Calculated properties

Formula & Space group & System & Method & Remark & Result \\
\hline
3C-SiC & F-43m & P on Si's site next to interstitial H, in its lowest form at each charge & hybrid DFT (HSE06) & not checked against measurements & relaxation volume (charge 0) -0.4 Å³; slope of the formation energy with tensile biaxial strain in the (001) plane (charge 0) 7 meV/%; slope of the formation energy with tensile strain under uniaxial stress along [110] (charge 0) 4 meV/% \\
diamond cubic Si & Fd-3m & C on Si's site next to interstitial Cr, in its lowest form at each charge & hybrid DFT (HSE06) & - & relaxation volume (charge 0) -7.6 Å³; slope of the formation energy with tensile biaxial strain in the (001) plane (charge 0, minimum over orientations) 55 meV/%; slope of the formation energy with tensile biaxial strain in the (001) plane (charge 0, maximum over orientations) 66 meV/%; slope of the formation energy with tensile strain under uniaxial stress along [110] (charge 0, minimum over orientations) -52 meV/%; slope of the formation energy with tensile strain under uniaxial stress along [110] (charge 0, maximum over orientations) 103 meV/% \\
Hf1 O2 & #29 & ($\mathrm{F_{O}}$–$\mathrm{C_{O}}$) defect complex, in its lowest form at each charge & hybrid DFT (HSE06) & not checked against measurements & relaxation volume (charge -3, Fermi level at the valence band top) 12.6 Å³; relaxation volume (charge -3, Fermi level at the conduction band bottom) 8.4 Å³ \\